Computed values

| Compound | Symmetry | Theory | Result |
|---|---|---|---|
| La2Pd2Zn15 | #166 | DFT (r2SCAN) | Zn–Zn nearest-neighbor distance 2.55 Å; first-neighbor distance r(Pd–Zn) 2.72 Å; first-neighbor distance r(La–Pd) 3.03 Å |
| Y2ScZn3 | P4/mmm | DFT (r2SCAN) | first-neighbor distance r(Sc–Zn) 2.89 Å; first-neighbor distance r(Y–Zn) 3.06 Å |